Computed values

Rb2HgBr3Cl (#71) / HSE06 / calculated smallest direct gap: 3.03 eV / calculated E_g^SOC: 1.98 eV / calculated SOC-corrected minimum direct gap: 2.89 eV